Q: What does r²SCAN give for Hf on Si's site next to P on Si's site in α-quartz SiO2 (space group P3221) (charge +1, C1 symmetry, atom: the defect's P, with 4 O as neighbours)?
A: The Einstein frequency along the stiffest axis (all other atoms fixed) is 792 1/cm, the single-atom vibrational frequency along the axis of intermediate stiffness with all other atoms frozen is 753 1/cm and the lowest principal Einstein frequency of the atom with the rest of the lattice held fixed is 743 1/cm.

Q: What does optB88-vdW//rev-vdW-DF2 give for the reaction Ru(dmbd)(CO)3* → Ru(CO)3* + dmbd* on Ru/Si-terminated CsCl-type RuSi(110) (dmbd: 2,3-dimethylbutadiene) (remark: this method puts whole depositions too far uphill)?
A: The energy change of the surface reaction, each species adsorbed on its own is -1.61 eV.

Q: What does r2SCAN+rVV10 give for one Pt atom on free-standing single-layer trigonal-prismatic (1H) MoS2 with one top-face S vacancy, at 6% biaxial tensile strain (at the top of the penetration barrier)?
A: The sheet distortion energy (E_dist) is 2.07 eV.

Q: What does HISS + one-dimensional multiphonon theory with HSE06 coupling give for the C_i defect in corundum (Al2O3) (spin-polarized, total moment 0 μB at charge state +4 and 1 μB at charge state +3, not the lowest-energy structure but a metastable one at charge state +4) (remark: the same atoms are lower as another defect; an unsure charge correction; the repulsion is overstated; such values missed their lab check badly, and real capture can be far faster)?
A: The hole-capture cross section of the +3 charge state at room temperature, direct multiphonon process is 4.1e-23 cm².

Task: estimate the RPBE ΔSCF on r2SCAN+rVV10 geometries result for a C atom (bonded to 3 H and N; C-N 1.35 Å; one of 2 alike) of intact adsorbed ZrCp(NMe2)3 on (2×2) phase of fcc-site O on Ir(111) at 1/4 ML coverage (coverage = 0.98/nm2) (remark: not checked against measurements).
Answer: ΔEB(C 1s) relative to C bound to 3 H and N in CpZr(NMe2)3 vapor, vacuum-referenced by adding the adsorbate-free surface's work function -0.72 eV

Task: estimate the r2SCAN+rVV10 result for polar orthorhombic (Pca21) ZrO2 with Mg on 3.12% of the cation sites and compensating vacancies on 1.56% of the O sites (clamped to the polar phase's (111) plane at +2% biaxial strain, in its own lowest orientation, one quasi-random Zr31MgO63 cell) (remark: not checked against measurements).
Answer: total energy relative to the ferroelectric orthorhombic (Pca2_1) film 0.0 meV per formula unit

Task: estimate the r2SCAN+rVV10 result for a pseudomorphic Zn overlayer on W(110) (1 ML thick).
Answer: work function 4.52 eV, nearest-neighbour distance between first-layer atoms and substrate W atoms 2.67 angstrom, Bader charge per atom in the first layer -0.06 e and layer-resolved Hirshfeld spin moment per atom of the top layer, absolute value 0.00 μB

Task: estimate the r2SCAN-D4/SMD//B3LYP-D4 result for the wet chemical oxidation of the Si-Si bond of SiH2(SiH3)-SiH3 (Si cluster model) with aqueous H2O2 (1 M etchant, +3 explicit H2O, multi-step oxidation) (remark: this method missed its lab check).
Answer: Gibbs energy of activation at 25 °C taken as the largest increase from the reactants or any preceding minimum 95.1 kJ/mol and log10 of the reaction rate per bond in 1/s from the Eyring equation at 25 °C with 1 M etchant -3.9